DFT results

Calculations on Li9NO3 (Pm-3m, #221) with HSEsol yield a theoretical electronic band gap of 4.37 eV.